Computed values

4H-SiC(000-1):H (one H per top C atom) following adsorption of 1.0 HF per square nanometre, removal of one surface atom as SiF(g), 0.98 nm² surface cell / HSE06//r²SCAN+rVV10 (remark: not checked against measurements; a rebuilt layer, which a real surface needn't reach; an upper bound; on the hexagonally stacked one of this polytype's two terraces) / lowest removal energy found among the sites, with any ligands supplied by the surface: 9.06 eV
Ge(100)-(2×1), with one H on each dimer atom, after replacing 4.7 H per nm² by Br, removal of one surface atom as GeBr4(g), 1.28 nm² cell / RPBE//r²SCAN+rVV10 (remark: not checked against measurements; an upper bound) / lowest removal energy found among the sites, with any ligands supplied by the surface: 2.97 eV
Si0.5Ge0.5(100)-p(2×2) buckled dimers + 6.5 F/nm² (adsorbed on the bare surface), removal of one surface atom as SiF4(g), 1.23 nm² surface cell / RPBE//r²SCAN+rVV10 (remark: not checked against measurements; a rebuilt layer, which a real surface needn't reach; an upper bound; one random arrangement of the alloy) / lowest removal energy found among the sites, with any ligands supplied by the surface: 1.33 eV
initially bare Si(100), with buckled dimers (p(2×2)), after adsorbing 6.8 HBr per nm², removal of one surface atom as SiBr4(g), 1.18 nm² cell / r²SCAN+rVV10 (remark: not checked against measurements; a rebuilt layer, which a real surface needn't reach; an upper bound) / lowest removal energy found among the sites, with any ligands supplied by the surface: 2.77 eV